- homogeneous gas reaction in which Rh(CH2CHCH2)(CO) oxidatively adds N2H4 to afford Rh(CH2CHCH2)(NH2)2(CO): ωB97X-D3(BJ) (remark: a species has a lower, rearranged form) Hirshfeld charge on the Rh in the product 0.40 e